Simulation summary

compound	system	functional	remark	average O 1s XPS binding-energy shift (initial-state approximation, referenced to the same atoms without the defect) [eV]
amorphous In-Ga mixed oxide with a molar In-to-Ga ratio of 2:1	13 O atoms (those within 4 Å of the defect) at interstitial H (charge -1; as H on metal; nearest metals In at 1.8 Å, Ga at 2.5 Å, Ga at 2.8 Å, Ga at 2.9 Å and Ga at 3.0 Å)	r²SCAN	not checked against measurements; a learned potential made the glass; usually not the lowest form at this charge; includes a lasting rearrangement of the glass; without the cell's charged background, about 0.2 eV higher per unit of positive charge	0.12